Computed values

HfO₆SnZn₂ (R3, no. 146), -2% biaxial strain parallel to (0001) | DFT (PBEsol) | total energy per atom referenced to zero strain: 9.722 meV per atom
ordered LiTa₀.₅Nb₀.₅O₃ (R3̄, no. 148), biaxially strained by +2% in the (0001) plane, cell otherwise fixed | PET-OMat-S (machine-learned potential) | total energy per atom referenced to zero strain: 7.710 meV per atom | direction-averaged in-plane stress σip (positive for tension): 5.392 GPa
ordered Mg₀.₂Zn₀.₈S (R3m, no. 160), -1.5% biaxial strain parallel to (0001) | PET-OMat-S (machine-learned potential) | total energy per atom referenced to zero strain: 4.075 meV per atom | direction-averaged in-plane stress σip (positive for tension): -2.138 GPa
FeMoNi₂P₂ (Amm2, no. 38), -2% biaxial strain parallel to (001) | SevenNet-0 (machine-learned potential) | total energy per atom referenced to zero strain: 7.126 meV per atom | direction-averaged in-plane stress σip (positive for tension): -4.999 GPa
O₆RuSr₂Ti (I4/m, no. 87), +1.6% biaxial strain parallel to (001) | DFT (PBEsol) | total energy per atom referenced to zero strain: 6.803 meV per atom
In3AlGa2P3As3 (P31m), -1% biaxial strain in the (0001) plane | DFT (PBE) | total energy per atom referenced to zero strain: 2.062 meV per atom | direction-averaged in-plane stress σip (positive for tension): -1.338 GPa
O₃SnSr (Imma, no. 74), -1.5% biaxial strain parallel to (001) | MACE-MPA-0+D3(BJ) (machine-learned potential) | total energy per atom referenced to zero strain: 5.078 meV per atom | direction-averaged in-plane stress σip (positive for tension): -4.128 GPa
GeSi₆Sn₅ (Cm, no. 8), applied [010]–[001] shear of +6.75% | DFT (LDA) | total energy per atom referenced to zero strain: 9.523 meV per atom | shearing stress: 1.715 GPa